Calculated properties

Within HISS, In2ZrF6 (#12) (uniaxially strained by -1% along [100]) is found to have a calculated smallest direct gap of 4.019 eV. CuAlSnSe4 (#82) (under biaxial strain of +2% in the (001) plane, other dimensions fixed) was studied in HSE06, where its mean distance to the nearest neighbour equals 2.449 Å, its shortest distance from Al to its first shell of neighbours equals 2.419 Å and its longest distance from Al to its first shell of neighbours equals 2.419 Å. NiCuSn4 (#123) was studied in r2SCAN, where its volume equals 21 Å³ per atom. Within LDA, MgGa2Se4 (#82) is found to have a hole mass (harmonic mean over directions) of 0.334 m_e.